Calculated properties

Within PET-OMat-S (machine-learned potential), Al2B2PN3 (P3m1) is found to have a bulk modulus of 190 GPa.
Na<sub>6</sub>BiSbO<sub>8</sub> (P2) was studied in DFT-PBE, where its bulk modulus equals 63 GPa.
ThGaSi (I-4m2) was studied in MACE-MPA-0 (machine-learned potential), where its bulk modulus equals 107 GPa.
Within PET-MAD-S 1.6+D3(BJ) (machine-learned potential), ordered Ag<sub>2</sub>MgGeTe<sub>3.5</sub>S<sub>0.5</sub> (P1) is found to have a bulk modulus of 41 GPa.
Within MACE-MPA-0 (machine-learned potential), Na<sub>3</sub>Ba<sub>2</sub>SrP<sub>3</sub> (Amm2) is found to have a bulk modulus of 37 GPa.
Within PET-OMAD-S (machine-learned potential), bct Sn (I4/mmm) is found to have a bulk modulus of 53 GPa. In experiments on it, the bulk modulus is 56.65 GPa (body-centered tetragonal, high-pressure phase, extrapolated to zero pressure, diamond anvil XRD).
CrMo<sub>3</sub>C<sub>2</sub>N<sub>2</sub> (P-3m1) was studied in DFT-PBEsol (remark: doubtful), where its bulk modulus equals 379 GPa.
ScNbC<sub>2</sub> (R-3m) was studied in PET-OMAD-S (machine-learned potential), where its bulk modulus equals 214 GPa.
Within SevenNet-l3i5 (machine-learned potential), Sn5SiC6 (P31m) is found to have a bulk modulus of 121 GPa.
Ti4Co4SbAs3 (P-43m) was studied in DFT-PBE, where its bulk modulus equals 155 GPa.
Within PET-OMat-S (machine-learned potential), ordered In<sub>0.8</sub>Ga<sub>0.2</sub>P<sub>0.4</sub>As<sub>0.6</sub> (Imm2) is found to have a bulk modulus of 54 GPa.
Within SevenNet-l3i5 (machine-learned potential), Al2BiGa5O12 (#146) is found to have a bulk modulus of 167 GPa.
ordered In<sub>0.5</sub>Ga<sub>0.25</sub>Al<sub>0.25</sub>As<sub>0.25</sub>P<sub>0.75</sub> (Pmm2) was studied in DFT-PBE, where its bulk modulus equals 65 GPa.
Pb<sub>6</sub>SSe<sub>5</sub> (P2/m) was studied in DFT-PBE, where its bulk modulus equals 48 GPa.
Within PET-OMAD-S (machine-learned potential), ordered ZrAs<sub>1.5</sub>P<sub>0.5</sub> (Pm) is found to have a bulk modulus of 117 GPa.
Within rigid-ion Morse (force field), BaSrTiSnO<sub>6</sub> (I-4) (remark: doubtful) is found to have a bulk modulus of 160 GPa.